Calculated properties

YScAl2N4 [Pmm2] by PW91 → harmonic average of the effective mass of holes over crystal directions 0.429 m_0
ordered PbZr0.5Ti0.5O3 [P4/mmm], external pressure of 4.5 GPa by DFT-PBE → harmonic average of the effective mass of holes over crystal directions 0.404 m_0
ordered Hf0.25Zr0.75O2 [I-42m] by DFT-PBE (remark: doubtful) → harmonic average of the effective mass of holes over crystal directions 1.631 m_0
CaAl2ZrO6 [P4/mmm], with the lattice vectors of SrAl2ZrO6 by DFT-r2SCAN → harmonic average of the effective mass of holes over crystal directions 0.811 m_0
h-boron nitride, +2% biaxial strain parallel to (0001), zero out-of-plane strain by rVV10 (remark: doubtful) → harmonic average of the effective mass of holes over crystal directions 0.986 m_0
TiSn3O6 [P4/mmm] by DFT-PBEsol → harmonic average of the effective mass of holes over crystal directions 0.374 m_0
LuScSi2O7 [C2/c], C2-ordered, unlike-pair fraction 33% by mBJ → harmonic average of the effective mass of holes over crystal directions 2.696 m_0
InAl4GaN6 [P3m1] by DFT (LDA) → harmonic average of the effective mass of holes over crystal directions 0.793 m_0